Computed values

We ran PBEsol ΔSCF on r²SCAN+rVV10 geometries on a surface Si atom (bonded to O and 2 Si, and to O of the adsorbate; 1.4 Å below the adsorbate-free surface's top heavy atom) beside reacted MeSO3H (split into CH4O2S (with no bond to the surface) and O (on Si)) on OH/H-terminated Si(100)-(2×1) (one of each per dimer, all OH on the same side of the dimer row) (coverage = 0.85/nm2) (remark: its lab check passed, but had no case like this; other products may be lower) and found that its Si 2p3/2 XPS peak position on a binding-energy scale zeroed at the adsorbate-free surface's vacuum level and calibrated with one measured line is 105.22 eV and its XPS chemical shift of Si 2p3/2 from the substrate component is 1.51 eV.